Relaxed structures from a DFT study of P substituting for Ni at the coincidence interface of Si-terminated NiSi2(111) with O-terminated α-quartz SiO2(0001)

They can include metastable forms and reference structures, such as a clean host or a free molecule. Learned potentials proposed many of the starting structures, and made any amorphous part.

A periodic cell (Ni36O48PSi94), relaxed in r2SCAN with the first 33 atoms held:
179
Lattice="9.52 3.2978 0 -7.616 6.5957 0 -0.1953 -0.3357 27.5296" pbc="T T T"
Si -4.753 6.442 22.61
Si -0.022 7.899 22.603
Si -1.244 3.285 22.786
Si 3.394 4.51 22.949
O 3.27 1.289 23.214
O 0.032 6.485 23.381
O -1.68 4.636 23.582
O -0.311 2.35 23.738
O 7.643 2.522 23.679
O -5.038 5.407 23.823
O 2.839 5.8 23.769
O 3.867 3.497 24.172
Si -0.934 5.776 24.534
Si 3.783 1.877 24.675
Si 0.15 2.378 25.323
Si 2.154 5.787 25.291
Si 0.15 8.963 25.319
Si -5.512 5.615 25.396
Si 5.957 5.669 25.535
Ni -1.815 7.686 25.906
Ni 2.075 1.288 26.141
Ni 4.016 4.518 26.146
Ni 0.282 4.607 26.116
Ni 2.062 7.893 26.2
Ni -1.741 1.216 26.251
Ni -3.65 4.499 26.314
Si 5.871 3.309 26.742
Si 0.188 0.184 26.756
Si 2.116 3.443 26.841
Si -1.652 3.479 26.819
Si -3.659 6.703 26.821
Si 3.953 6.721 26.774
Si 0.157 6.785 26.802
Si -1.536 8.121 0.721
Si 4.207 4.805 0.842
Si 0.433 4.872 0.847
Si -1.501 1.567 0.924
Si 2.309 1.581 0.858
Si 2.303 8.169 0.893
Si -3.359 4.889 0.962
Ni 6.115 3.712 1.632
Ni 4.229 7.02 1.631
Ni 0.408 0.476 1.694
Ni -1.458 3.76 1.717
Ni 2.318 3.763 1.725
Ni -3.406 7.08 1.707
Ni 0.388 7.072 1.671
Si 0.429 2.657 2.444
Si 4.217 2.658 2.433
Si -5.31 5.942 2.388
Si 6.135 5.929 2.394
Si -1.489 5.972 2.418
Si 2.303 5.967 2.402
Si 0.405 9.255 2.401
Si 0.411 0.455 4.001
Si 2.332 3.744 4.012
Si 6.119 3.741 3.952
Si -1.474 3.753 4.012
Si -3.392 7.045 3.993
Si 4.225 7.03 3.958
Si 0.423 7.056 3.973
Ni -5.3 5.916 4.72
Ni 6.125 5.936 4.732
Ni -1.474 5.957 4.747
Ni 2.327 5.956 4.747
Ni 0.406 9.253 4.734
Ni 0.427 2.648 4.78
Ni 4.237 2.642 4.77
Si 2.333 1.499 5.508
Si -1.506 1.558 5.522
Si -3.387 4.839 5.496
Si 4.226 4.847 5.515
Si 0.445 4.865 5.525
Si -1.473 8.14 5.536
Si 2.316 8.144 5.511
Si 0.437 2.631 7.095
Si 4.241 2.583 7.092
Si -1.423 5.961 7.077
Si 0.394 9.251 7.074
Si -5.285 5.801 7.154
Si 2.435 5.999 7.165
Si 6.041 5.985 7.158
Ni 2.333 1.464 7.777
Ni -1.5 1.552 7.8
Ni 4.234 4.726 7.78
Ni -3.28 4.887 7.755
Ni 0.475 4.86 7.811
Ni 2.239 8.185 7.774
Ni -1.458 8.122 7.857
Si 2.339 3.685 8.517
Si -1.451 3.751 8.522
Si 0.414 0.425 8.582
Si 6.129 3.726 8.602
Si -3.357 7.017 8.609
Si 0.455 7.049 8.649
Ni 4.235 7.034 8.783
Si -1.474 1.463 10.139
Si 2.393 1.515 10.133
Si -3.479 4.755 10.101
Si 0.423 4.879 10.183
Si 4.184 4.973 10.15
Si 2.505 8.066 10.152
Si -1.429 8.145 10.292
Ni -1.481 3.711 10.741
Ni 2.285 3.713 10.732
Ni 0.48 0.418 10.832
Ni 6.061 3.759 10.85
Ni -3.33 6.98 10.867
Ni 0.54 7.093 10.911
Ni 4.299 7.072 11.345
Si 0.453 2.621 11.562
Si 6.206 5.908 11.63
Si -5.25 6.007 11.634
Si 4.145 2.622 11.653
Si 2.335 5.808 11.715
Si -1.363 5.939 11.652
Si 8.034 2.75 11.766
Si -1.402 3.032 13.011
Si 4.186 6.981 13.63
Si 8.016 4.086 13.794
P 2.897 5.23 13.803
Si 3.392 2.951 13.889
Si -1.155 5.179 13.915
O 3.249 8.161 14.285
O 1.884 2.774 14.577
O -4.067 3.405 14.649
O -0.236 0.339 14.704
O -2.219 6.157 14.658
O 6.725 4.292 14.804
O 4.349 2.044 14.864
O 0.141 4.975 14.898
Si -6.974 5.781 15.411
Si 1.094 3.818 15.584
Si 5.977 5.494 15.614
Si -2.466 7.444 15.617
O -1.047 8.036 16.086
O -5.782 6.425 16.27
O 0.083 2.855 16.417
O 4.739 4.77 16.357
O 1.557 8.262 16.396
O -2.54 2.939 16.631
O 2.095 4.535 16.647
O -3.27 6.854 16.885
Si 0.135 8.22 17.167
Si -1.148 3.126 17.432
Si 3.523 4.586 17.408
Si -4.69 6.328 17.444
O 7.446 2.982 18.006
O -0.98 4.612 18.026
O -4.585 4.826 18.048
O 3.695 3.176 18.183
O 0.214 6.97 18.166
O 3.586 5.837 18.419
O 2.481 0.769 18.591
O -1.155 2.082 18.645
Si -0.43 5.767 19.011
Si 4.304 7.095 19.139
Si 3.018 2.144 19.239
Si 7.87 3.964 19.224
O -1.724 6.319 19.797
O 1.706 2.815 19.882
O -0.386 0.051 19.985
O 0.754 5.251 19.998
O 3.175 7.872 19.965
O -4.068 3.244 20.142
O 6.623 4.2 20.242
O 4.174 1.757 20.295
Si 1.071 3.916 20.868
Si -2.515 7.175 20.901
Si 2.357 8.909 20.869
Si 5.91 5.35 21.146
O -0.372 3.504 21.448
O -3.478 6.094 21.663
O 1.293 8.023 21.697
O -6.124 6.48 21.753
O -1.425 7.951 21.81
O 4.614 4.782 21.938
O 2.123 4.043 22.081
O -2.602 2.57 22.293

A periodic cell (Ni37O48Si94), relaxed in r2SCAN with the first 33 atoms held:
179
Lattice="9.52 3.2978 0 -7.616 6.5957 0 -0.1953 -0.3357 27.5296" pbc="T T T"
Si -4.753 6.442 22.61
Si -0.022 7.899 22.603
Si -1.244 3.285 22.786
Si 3.394 4.51 22.949
O 3.27 1.289 23.214
O 0.032 6.485 23.381
O -1.68 4.636 23.582
O -0.311 2.35 23.738
O 7.643 2.522 23.679
O -5.038 5.407 23.823
O 2.839 5.8 23.769
O 3.867 3.497 24.172
Si -0.934 5.776 24.534
Si 3.783 1.877 24.675
Si 0.15 2.378 25.323
Si 2.154 5.787 25.291
Si 0.15 8.963 25.319
Si -5.512 5.615 25.396
Si 5.957 5.669 25.535
Ni -1.815 7.686 25.906
Ni 2.075 1.288 26.141
Ni 4.016 4.518 26.146
Ni 0.282 4.607 26.116
Ni 2.062 7.893 26.2
Ni -1.741 1.216 26.251
Ni -3.65 4.499 26.314
Si 5.871 3.309 26.742
Si 0.188 0.184 26.756
Si 2.116 3.443 26.841
Si -1.652 3.479 26.819
Si -3.659 6.703 26.821
Si 3.953 6.721 26.774
Si 0.157 6.785 26.802
Si -1.525 8.14 0.723
Si 4.221 4.827 0.843
Si 0.445 4.893 0.848
Si -1.484 1.591 0.925
Si 2.323 1.601 0.859
Si 2.316 8.191 0.894
Si -3.345 4.914 0.962
Ni 6.131 3.739 1.634
Ni 4.244 7.048 1.631
Ni 0.426 0.5 1.692
Ni -1.443 3.784 1.716
Ni 2.333 3.788 1.724
Ni -3.391 7.105 1.708
Ni 0.402 7.096 1.67
Si 0.445 2.683 2.441
Si 4.233 2.686 2.429
Si -5.292 5.971 2.397
Si -1.473 5.998 2.42
Si 2.319 5.995 2.398
Si 6.151 5.96 2.396
Si 0.424 9.283 2.399
Si 0.439 0.496 4.001
Si -1.448 3.794 4.011
Si 2.357 3.788 4.012
Si 6.142 3.787 3.954
Si -3.364 7.087 3.996
Si 0.447 7.1 3.972
Si 4.25 7.079 3.961
Ni -5.268 5.967 4.734
Ni -1.445 5.997 4.747
Ni 2.353 6.005 4.741
Ni 6.149 5.988 4.734
Ni 0.431 9.3 4.729
Ni 0.457 2.689 4.775
Ni 4.261 2.686 4.765
Si -1.478 1.609 5.516
Si 2.361 1.552 5.526
Si -3.355 4.89 5.516
Si 0.476 4.907 5.522
Si 4.252 4.895 5.507
Si -1.448 8.188 5.521
Si 2.345 8.195 5.508
Si 0.477 2.697 7.092
Si 4.273 2.651 7.089
Si 8.048 2.728 7.065
Si -1.381 6.024 7.074
Si -5.237 5.872 7.168
Si 2.479 6.071 7.163
Si 6.074 6.062 7.16
Ni 2.369 1.549 7.807
Ni -1.462 1.629 7.792
Ni 4.268 4.791 7.772
Ni 0.522 4.918 7.803
Ni -3.225 4.966 7.786
Ni -1.427 8.194 7.833
Ni 2.277 8.26 7.772
Si -1.402 3.817 8.535
Si 0.45 0.505 8.581
Si 2.384 3.766 8.568
Si 6.173 3.799 8.578
Si -3.318 7.098 8.622
Si 0.482 7.118 8.606
Ni 4.287 7.113 8.758
Si -1.406 1.548 10.13
Si -3.424 4.819 10.149
Si 4.269 5.072 10.114
Si 2.57 8.164 10.136
Si 2.451 1.6 10.167
Si 0.468 4.947 10.151
Si -1.385 8.238 10.251
Ni 0.549 0.502 10.835
Ni -1.405 3.768 10.763
Ni 2.37 3.83 10.811
Ni 6.14 3.856 10.823
Ni -3.271 7.074 10.885
Ni 0.568 7.187 10.859
Ni 4.342 7.116 11.357
Si 0.528 2.705 11.582
Si 4.259 2.743 11.625
Si -1.313 6.008 11.632
Si 2.38 6.008 11.59
Si -3.258 2.692 11.667
Si 8.095 2.809 11.714
Si -5.191 6.057 11.655
Si -1.326 2.992 13.056
Ni 2.544 4.7 13.308
Si 3.838 6.52 13.617
Si 8.089 4.007 13.798
Si -0.99 5.158 13.839
Si 3.724 2.882 13.919
O 2.943 7.703 14.355
O 2.157 2.978 14.571
O 5.171 6.349 14.595
O -0.183 0.165 14.7
O 0.456 5.053 14.673
O 6.767 4.145 14.789
O -2.03 5.979 14.776
O 4.476 1.827 14.879
Si 2.56 8.863 15.404
Si 1.24 3.921 15.569
Si 5.971 5.337 15.574
Si -2.318 7.28 15.686
O -5.594 6.164 16.034
O -0.928 7.934 16.149
O 0.172 2.957 16.305
O -2.479 2.94 16.404
O 4.896 4.588 16.524
O 2.215 4.694 16.596
O 1.649 8.288 16.612
O -3.181 6.756 16.938
Si -1.13 3.134 17.279
Si -4.654 6.227 17.343
Si 0.189 8.18 17.287
Si 3.583 4.566 17.468
O -0.99 4.611 17.91
O 7.412 2.93 18.093
O -4.544 4.776 18.054
O 3.545 3.144 18.215
O 0.234 6.931 18.288
O 2.374 0.727 18.374
O -1.133 2.051 18.461
O 3.661 5.802 18.487
Si -0.375 5.636 19.009
Si 2.98 1.985 19.191
Si 7.852 4.02 19.204
Si 4.276 7.129 19.171
O 0.865 4.998 19.84
O 3.076 7.955 19.84
O -1.606 6.077 19.943
O 1.729 2.534 20.039
O -0.443 0.165 20.07
O 4.237 1.513 20.084
O 6.581 4.359 20.153
O -4.155 3.378 20.278
Si 2.321 8.951 20.85
Si 1.107 3.764 20.868
Si -2.46 7.054 20.892
Si 5.879 5.419 21.165
O -0.37 3.48 21.443
O -3.462 6.061 21.704
O -6.105 6.459 21.725
O 1.288 8.028 21.68
O -1.418 7.939 21.771
O 4.614 4.768 21.936
O 2.133 4.024 22.078
O -2.607 2.572 22.311

A periodic cell (Ni36O48PSi94), relaxed in r2SCAN with the first 33 atoms held:
179
Lattice="9.52 3.2978 0 -7.616 6.5957 0 -0.1953 -0.3357 27.5296" pbc="T T T"
Si -4.753 6.442 22.61
Si -0.022 7.899 22.603
Si -1.244 3.285 22.786
Si 3.394 4.51 22.949
O 3.27 1.289 23.214
O 0.032 6.485 23.381
O -1.68 4.636 23.582
O -0.311 2.35 23.738
O 7.643 2.522 23.679
O -5.038 5.407 23.823
O 2.839 5.8 23.769
O 3.867 3.497 24.172
Si -0.934 5.776 24.534
Si 3.783 1.877 24.675
Si 0.15 2.378 25.323
Si 2.154 5.787 25.291
Si 0.15 8.963 25.319
Si -5.512 5.615 25.396
Si 5.957 5.669 25.535
Ni -1.815 7.686 25.906
Ni 2.075 1.288 26.141
Ni 4.016 4.518 26.146
Ni 0.282 4.607 26.116
Ni 2.062 7.893 26.2
Ni -1.741 1.216 26.251
Ni -3.65 4.499 26.314
Si 5.871 3.309 26.742
Si 0.188 0.184 26.756
Si 2.116 3.443 26.841
Si -1.652 3.479 26.819
Si -3.659 6.703 26.821
Si 3.953 6.721 26.774
Si 0.157 6.785 26.802
Si -1.566 8.139 0.72
Si 4.181 4.831 0.841
Si 0.404 4.899 0.843
Si -1.532 1.594 0.922
Si 2.282 1.606 0.854
Si 2.273 8.193 0.891
Si -3.392 4.917 0.959
Ni 6.084 3.738 1.628
Ni 4.197 7.053 1.626
Ni 0.379 0.503 1.678
Ni -1.49 3.791 1.705
Ni 2.284 3.794 1.714
Ni -3.449 7.104 1.71
Ni 0.35 7.103 1.661
Si 0.392 2.686 2.426
Si 4.18 2.688 2.42
Si -5.352 5.972 2.405
Si -1.529 6.004 2.413
Si 2.265 6.003 2.386
Si 6.101 5.963 2.382
Si 0.375 9.288 2.395
Si 6.067 3.791 3.942
Si 4.172 7.085 3.95
Si 0.358 0.502 3.986
Si -1.531 3.809 3.995
Si 2.275 3.794 3.996
Si -3.46 7.089 3.997
Si 0.363 7.109 3.959
Ni -1.54 6.011 4.736
Ni 2.267 6.013 4.715
Ni 6.074 5.992 4.714
Ni 0.358 9.309 4.721
Ni 0.365 2.697 4.755
Ni 4.174 2.694 4.752
Ni -5.377 5.965 4.761
Si -1.565 1.611 5.506
Si 2.263 1.566 5.504
Si -3.447 4.893 5.502
Si 0.381 4.922 5.491
Si 4.164 4.909 5.471
Si -1.532 8.201 5.511
Si 2.236 8.184 5.545
Si 7.94 2.743 7.05
Si 0.351 2.7 7.06
Si 4.151 2.659 7.059
Si -1.514 6.04 7.059
Si 2.353 6.057 7.115
Si 5.968 6.07 7.119
Si -5.396 5.856 7.193
Ni 4.166 4.804 7.726
Ni -1.582 1.65 7.794
Ni 2.235 1.562 7.786
Ni 0.397 4.927 7.755
Ni -3.371 4.962 7.772
Ni -1.535 8.225 7.819
Ni 2.107 8.21 7.843
Si -1.535 3.826 8.509
Si 2.27 3.786 8.514
Si 0.314 0.494 8.556
Si 6.048 3.839 8.574
Si -3.449 7.118 8.551
Si 0.308 7.098 8.779
Ni 4.156 7.112 8.825
Si 0.343 4.912 10.026
Si 4.142 5.094 10.043
Si -1.555 1.607 10.118
Si 2.262 1.609 10.117
Si -3.646 4.804 10.136
Si -1.55 8.312 10.149
Si 2.387 8.066 10.185
Ni 0.376 0.455 10.812
Ni -1.564 3.85 10.771
Ni 2.204 3.887 10.775
Ni -3.428 7.088 10.813
Ni 5.989 3.898 10.862
Si -1.373 6.142 11.26
Si 0.384 2.681 11.547
Ni 4.169 7.136 11.479
Si 4.053 2.668 11.569
Si 2.031 6.049 11.635
Si -5.322 6.086 11.671
Si -3.362 2.747 11.764
Si 7.924 2.923 11.758
Ni 3.945 4.868 12.459
P 0.194 6.865 12.74
Si -1.321 3.243 13.068
Si 4.049 6.685 13.749
Si 8.12 4.17 13.783
Si 3.641 3.131 13.872
Si -0.731 5.324 14.099
O 2.922 7.62 14.505
O -0.128 0.192 14.568
O 2.155 3.019 14.585
O 4.572 2.072 14.713
O -1.966 6.184 14.698
O 6.858 4.3 14.835
O 5.287 6.585 14.834
O 0.382 4.989 15.223
Si 2.174 8.75 15.412
Si -2.662 7.349 15.582
Si 6.157 5.502 15.688
Si 1.397 3.852 15.756
O 0.797 8.149 16.004
O -3.97 6.641 16.186
O -2.178 3.063 16.383
O 0.488 2.837 16.644
O 2.511 4.682 16.573
O 5.175 4.75 16.722
O -6.419 5.883 16.653
O -1.686 7.818 16.775
Si -4.989 6.171 17.334
Si -0.194 8.163 17.28
Si -0.925 3.147 17.409
Si 3.795 4.595 17.547
O 7.406 2.993 18.037
O -0.819 4.633 18.012
O -4.499 4.811 18.087
O 3.738 3.148 18.245
O 0.295 7.025 18.313
O 2.477 0.774 18.396
O -1.176 2.092 18.582
O 3.714 5.806 18.594
Si -0.322 5.744 19.073
Si 3.022 2.057 19.201
Si 7.837 4.005 19.221
Si 4.354 7.149 19.222
O 1.723 2.698 19.912
O -1.645 6.191 19.878
O 3.155 7.963 19.903
O -0.44 0.116 20.039
O 0.871 5.182 20.015
O 4.172 1.589 20.222
O 6.573 4.294 20.199
O -4.049 3.391 20.296
Si 1.106 3.831 20.883
Si -2.485 7.089 20.913
Si 2.333 8.948 20.866
Si 5.901 5.4 21.182
O -0.368 3.482 21.439
O -3.461 6.052 21.705
O -6.118 6.493 21.743
O 1.295 8.027 21.69
O -1.422 7.944 21.793
O 4.599 4.795 21.928
O 2.137 3.973 22.106
O -2.593 2.534 22.339

A periodic cell (Ni36O48PSi94), relaxed in r2SCAN with the first 33 atoms held:
179
Lattice="9.52 3.2978 0 -7.616 6.5957 0 -0.1953 -0.3357 27.5296" pbc="T T T"
Si -4.753 6.442 22.61
Si -0.022 7.899 22.603
Si -1.244 3.285 22.786
Si 3.394 4.51 22.949
O 3.27 1.289 23.214
O 0.032 6.485 23.381
O -1.68 4.636 23.582
O -0.311 2.35 23.738
O 7.643 2.522 23.679
O -5.038 5.407 23.823
O 2.839 5.8 23.769
O 3.867 3.497 24.172
Si -0.934 5.776 24.534
Si 3.783 1.877 24.675
Si 0.15 2.378 25.323
Si 2.154 5.787 25.291
Si 0.15 8.963 25.319
Si -5.512 5.615 25.396
Si 5.957 5.669 25.535
Ni -1.815 7.686 25.906
Ni 2.075 1.288 26.141
Ni 4.016 4.518 26.146
Ni 0.282 4.607 26.116
Ni 2.062 7.893 26.2
Ni -1.741 1.216 26.251
Ni -3.65 4.499 26.314
Si 5.871 3.309 26.742
Si 0.188 0.184 26.756
Si 2.116 3.443 26.841
Si -1.652 3.479 26.819
Si -3.659 6.703 26.821
Si 3.953 6.721 26.774
Si 0.157 6.785 26.802
Si -1.533 8.148 0.718
Si 4.213 4.837 0.841
Si 0.44 4.904 0.845
Si -1.493 1.607 0.923
Si 2.315 1.611 0.855
Si 2.307 8.206 0.891
Si -3.356 4.928 0.962
Ni 6.123 3.749 1.627
Ni 4.232 7.061 1.629
Ni 0.415 0.518 1.692
Ni -1.452 3.805 1.714
Ni 2.326 3.796 1.722
Ni -3.4 7.121 1.708
Ni 0.39 7.11 1.663
Si 0.434 2.702 2.443
Si 4.226 2.701 2.433
Si -5.303 5.988 2.389
Si -1.484 6.018 2.424
Si 2.303 6.008 2.388
Si 6.142 5.972 2.38
Si 0.414 9.297 2.395
Si 6.131 3.805 3.943
Si 0.426 0.528 3.996
Si -1.462 3.829 4.006
Si 2.342 3.808 4.008
Si -3.377 7.119 3.995
Si 0.43 7.127 3.962
Si 4.233 7.099 3.952
Ni -5.282 5.995 4.724
Ni 2.324 6.025 4.724
Ni 6.139 6.006 4.708
Ni 0.422 9.326 4.725
Ni 0.434 2.725 4.785
Ni 4.251 2.716 4.778
Ni -1.459 6.037 4.757
Si -1.497 1.632 5.511
Si 2.341 1.584 5.512
Si -3.373 4.908 5.484
Si 0.453 4.941 5.539
Si 4.231 4.935 5.487
Si -1.457 8.229 5.537
Si 2.331 8.218 5.488
Si 0.448 2.727 7.099
Si 4.256 2.706 7.096
Si 8.039 2.751 7.056
Si -5.262 5.915 7.146
Si -1.407 6.067 7.082
Si 2.41 6.069 7.123
Si 6.09 6.066 7.11
Ni 4.243 4.875 7.748
Ni -3.258 4.963 7.741
Ni 2.269 8.253 7.746
Ni -1.48 1.64 7.793
Ni 2.346 1.589 7.791
Ni 0.474 4.944 7.839
Ni -1.434 8.259 7.867
Si 0.417 0.515 8.544
Si -3.331 7.123 8.545
Si -1.436 3.825 8.555
Si 2.368 3.806 8.55
Si 6.127 3.873 8.608
Si 0.456 7.145 8.63
Ni 4.263 7.183 8.906
Si -3.421 4.814 10.049
Si -1.447 1.551 10.141
Si 2.401 1.619 10.14
Si 4.224 5.193 10.07
Si 2.487 8.13 10.066
Si 0.408 4.959 10.204
Si -1.404 8.305 10.278
Ni 0.509 0.477 10.789
Ni -1.485 3.75 10.817
Ni 2.318 3.845 10.792
Ni -3.271 7.072 10.791
Ni 6.037 3.965 10.863
Ni 0.543 7.227 10.913
Si -5.232 5.918 11.364
Si 4.201 2.66 11.538
Si 0.477 2.657 11.586
Si 2.302 5.99 11.627
Si 8.011 2.886 11.723
Si -1.344 6.013 11.665
Si -3.418 2.96 11.911
Ni 4.091 4.885 12.45
P -4.291 4.84 13.036
Si -1.32 3.029 13.123
Si 3.744 3.041 13.83
Si 8.05 4.023 13.823
Si -0.911 5.235 13.91
Si 3.964 6.581 13.966
O 2.252 2.975 14.505
O -0.195 0.035 14.587
O 0.58 5.066 14.606
O 2.652 7.357 14.582
O 4.64 1.98 14.695
O 6.782 4.13 14.88
O -1.732 6.197 14.918
O 4.98 6.237 15.205
Si 2.068 8.595 15.45
Si 1.399 3.962 15.483
Si -2.622 7.316 15.665
Si 6.06 5.229 15.847
O 0.679 8.094 16.092
O -3.958 6.578 16.171
O 0.357 3.044 16.335
O 2.485 4.72 16.425
O -2.3 2.883 16.455
O -6.414 5.738 16.597
O 5.165 4.398 16.906
O -1.793 7.875 16.935
Si -0.952 3.147 17.307
Si -5.01 6.105 17.292
Si -0.266 8.152 17.392
Si 3.673 4.544 17.531
O -0.921 4.636 17.923
O 7.451 2.992 18.112
O -4.489 4.793 18.098
O 2.373 0.72 18.327
O 3.405 3.173 18.306
O 0.224 6.992 18.401
O -0.953 2.058 18.491
O 3.656 5.831 18.494
Si -0.329 5.63 19.059
Si 2.952 1.931 19.214
Si 7.893 4.076 19.221
Si 4.271 7.152 19.187
O 0.923 4.944 19.834
O 3.049 7.999 19.796
O 4.254 1.445 20.038
O -1.567 6.004 20.015
O 1.724 2.424 20.134
O 6.593 4.468 20.108
O -0.485 0.182 20.163
O -4.209 3.427 20.348
Si 1.119 3.715 20.883
Si -2.445 7.022 20.897
Si 2.309 8.946 20.863
Si 5.869 5.451 21.176
O -0.373 3.478 21.444
O -3.454 6.054 21.725
O -6.1 6.44 21.728
O 1.304 7.997 21.698
O -1.414 7.943 21.76
O 4.62 4.752 21.937
O 2.132 4.011 22.094
O -2.615 2.576 22.331

A periodic cell (Ni37O48Si94), relaxed in r2SCAN with the first 33 atoms held:
179
Lattice="9.52 3.2978 0 -7.616 6.5957 0 -0.1953 -0.3357 27.5296" pbc="T T T"
Si -4.753 6.442 22.61
Si -0.022 7.899 22.603
Si -1.244 3.285 22.786
Si 3.394 4.51 22.949
O 3.27 1.289 23.214
O 0.032 6.485 23.381
O -1.68 4.636 23.582
O -0.311 2.35 23.738
O 7.643 2.522 23.679
O -5.038 5.407 23.823
O 2.839 5.8 23.769
O 3.867 3.497 24.172
Si -0.934 5.776 24.534
Si 3.783 1.877 24.675
Si 0.15 2.378 25.323
Si 2.154 5.787 25.291
Si 0.15 8.963 25.319
Si -5.512 5.615 25.396
Si 5.957 5.669 25.535
Ni -1.815 7.686 25.906
Ni 2.075 1.288 26.141
Ni 4.016 4.518 26.146
Ni 0.282 4.607 26.116
Ni 2.062 7.893 26.2
Ni -1.741 1.216 26.251
Ni -3.65 4.499 26.314
Si 5.871 3.309 26.742
Si 0.188 0.184 26.756
Si 2.116 3.443 26.841
Si -1.652 3.479 26.819
Si -3.659 6.703 26.821
Si 3.953 6.721 26.774
Si 0.157 6.785 26.802
Si -1.565 8.13 0.72
Si 4.173 4.817 0.845
Si 0.403 4.886 0.846
Si -1.538 1.581 0.924
Si 2.275 1.59 0.859
Si 2.268 8.183 0.895
Si -3.396 4.898 0.964
Ni 6.076 3.723 1.635
Ni 4.187 7.033 1.636
Ni 0.366 0.493 1.698
Ni -1.491 3.778 1.719
Ni 2.279 3.774 1.729
Ni -3.443 7.09 1.705
Ni 0.347 7.09 1.672
Si 4.175 2.668 2.431
Si 6.098 5.945 2.386
Si -5.353 5.96 2.391
Si -1.529 5.989 2.428
Si 2.254 5.981 2.401
Si 0.364 9.273 2.411
Si 0.386 2.672 2.458
Si 0.341 0.484 4.006
Si -1.528 3.78 4.013
Si 2.265 3.763 4.017
Si 6.053 3.759 3.952
Si -3.453 7.063 3.993
Si 0.354 7.086 3.975
Si 4.156 7.053 3.959
Ni -5.371 5.948 4.723
Ni 2.244 5.981 4.745
Ni 6.066 5.96 4.715
Ni 0.36 2.674 4.811
Ni 4.167 2.651 4.772
Ni -1.535 5.984 4.763
Ni 0.332 9.286 4.754
Si 2.259 1.525 5.536
Si -1.579 1.59 5.543
Si -3.457 4.865 5.479
Si 4.152 4.871 5.468
Si 2.24 8.172 5.507
Si 0.371 4.889 5.561
Si -1.548 8.168 5.554
Si 4.148 2.601 7.094
Si 0.344 2.661 7.128
Si 7.916 2.692 7.092
Si -5.388 5.858 7.131
Si -1.518 5.992 7.093
Si 2.311 6.009 7.148
Si 5.975 5.997 7.112
Ni 4.139 4.755 7.714
Ni -3.391 4.909 7.73
Ni 2.247 1.506 7.826
Ni -1.588 1.593 7.84
Ni 2.144 8.205 7.774
Ni 0.359 4.876 7.868
Ni -1.557 8.161 7.894
Si 2.261 3.734 8.55
Si 0.314 0.452 8.589
Si -1.581 3.788 8.593
Si 6.022 3.782 8.594
Si -3.451 7.027 8.63
Si 0.353 7.081 8.665
Ni 4.106 7.04 8.758
Si -3.754 4.671 9.988
Si 4.082 5.103 10.017
Si 2.487 8.058 10.126
Si -1.596 1.503 10.177
Si 2.267 1.54 10.166
Si 0.266 4.924 10.227
Si -1.554 8.184 10.291
Ni 2.194 3.806 10.794
Ni 5.909 3.834 10.849
Ni 0.364 0.431 10.852
Ni -1.683 3.729 10.861
Ni -3.443 6.97 10.906
Ni 0.428 7.179 10.945
Si 4.052 2.597 11.559
Si 0.353 2.656 11.58
Si 2.227 5.966 11.647
Si -5.422 6.036 11.712
Si -1.468 5.971 11.731
Si 7.881 2.806 11.761
Si 6.073 5.872 11.855
Ni -3.689 4.766 12.212
Ni 4.048 4.873 12.41
Si -1.352 3.067 13.146
Si 4.291 6.856 13.618
Si 8.037 4.044 13.811
Si 3.755 3.095 13.864
Si -0.89 5.259 13.914
O 3.002 7.673 14.307
O -0.161 0.146 14.562
O 2.295 3.021 14.604
O 0.593 5.098 14.605
O 4.686 2.008 14.658
O 6.815 4.202 14.908
O -1.749 6.194 14.906
O 5.231 6.495 14.925
Si 2.251 8.697 15.329
Si 1.39 4.013 15.521
Si -2.536 7.385 15.654
Si 6.085 5.399 15.75
O 0.923 8.063 16.016
O 0.342 3.076 16.341
O -3.833 6.68 16.274
O -2.303 2.977 16.5
O 2.387 4.835 16.499
O -6.289 5.843 16.521
O 5.059 4.623 16.72
O -1.598 7.982 16.815
Si -0.945 3.222 17.334
Si -4.936 6.168 17.32
Si -0.072 8.213 17.289
Si 3.646 4.634 17.506
O -0.863 4.721 17.92
O 7.608 3.073 17.993
O -4.475 4.824 18.111
O 3.496 3.2 18.213
O 2.402 0.761 18.37
O 0.317 7.069 18.36
O -0.95 2.156 18.539
O 3.664 5.855 18.545
Si -0.303 5.746 19.044
Si 2.973 2.025 19.188
Si 7.927 4.118 19.189
Si 4.295 7.184 19.21
O 3.079 8.036 19.82
O 0.901 5.08 19.904
O -1.588 6.15 19.924
O 1.719 2.57 20.035
O 4.234 1.566 20.087
O 6.59 4.451 20.062
O -0.476 0.211 20.154
O -4.177 3.435 20.353
Si 1.106 3.795 20.88
Si -2.466 7.094 20.886
Si 2.308 8.975 20.869
Si 5.881 5.432 21.157
O -0.374 3.509 21.445
O -3.467 6.085 21.684
O 1.293 8.016 21.683
O -6.117 6.47 21.752
O -1.425 7.962 21.785
O 4.622 4.752 21.928
O 2.129 4.012 22.099
O -2.594 2.546 22.311
